Computed values

| Crystal | Space group | Method | Result |
|---|---|---|---|
| Ta2Co2In | P4/mbm | DFT-r2SCAN | ⟨q$_{Bader}$⟩(Ta) 1.08 e; ⟨q$_{Bader}$⟩(Co) -1.03 e; ⟨q$_{Bader}$⟩(In) -0.11 e |
| NbH10C4OS2Cl3 | P1 | r²SCAN+rVV10 shifted to the HSE06 gap | long-wavelength refractive index 1.83; ion-clamped dielectric constant 3.36; n at 589 nm 1.88; long-wavelength birefringence 0.070; birefringence at 589 nm 0.086; Abbe number V$_d$ 23 |
| Mg$_2$Pd$_4$Pt$_2$P | I4/mmm | DFT-r2SCAN | electric field gradient V$_{zz}$ at Mg 0.37 ×10²¹ V/m²; EFG asymmetry parameter η at the Mg site 0.00; Mg quadrupolar coupling constant C$_Q$ (absolute value) 1.77 MHz; maximum magnesium nuclear quadrupole resonance (NQR) frequency 0.530 MHz; electric field gradient V$_{zz}$ at P -2.11 ×10²¹ V/m²; EFG asymmetry parameter η at the P site 0.00 |
| TiNbMoAl | F$\bar{4}$3m | DFT-r2SCAN | minimum niobium–molybdenum bond distance d$_{min}$ 2.77 Å; minimum titanium–aluminum bond distance d$_{min}$ 2.77 Å; minimum titanium–molybdenum bond distance d$_{min}$ 2.77 Å |
| RbAl$_3$P$_6$O$_{20}$ | C222$_1$ | DFT-r2SCAN | hull distance 0.0 meV/atom; E$_{coh}$ per atom 5.64 eV per atom; mass density 2.91 g/cm3 |
| FeNiAl$_2$ | P4/mmm | DFT-r2SCAN | average iron spin moment with its induced spin polarisation included 1.38 μ_B |
| Na3CeCr2Se6 | C2/m | DFT-r2SCAN | plasma frequency 0.44 eV; Fermi velocity v$_F$ (rms) 0.86 ×10⁵ m/s; λ × ρ$_0$ 358 ×10⁻¹⁶ Ω m²; lowest plasma frequency ω$_p$ 0.34 eV; largest intraband plasma frequency 0.48 eV; figure of merit ρλ along the optimal transport axis 310 ×10⁻¹⁶ Ω m² |
| ScRuSi2 | Pnma | DFT-r2SCAN | real relative permittivity (n² − k²) at 633 nm 13; imaginary part of the relative permittivity at 633 nm 20 |